Formula  Space group  Case  Method  net spin moment [μB per atom]
Co5Cu  P-3m1  -  WC  1.4
C1 Mn1 P2 V3  P-62m, hexagonal  -  DFT (PBE)  0.2
Co1 Fe2 Pd1  P4/mmm, tetragonal  -  vdW-DF-cx  1.9
Mn1 S1  P6_3/mmc, hexagonal  at 6 GPa  WC  0.0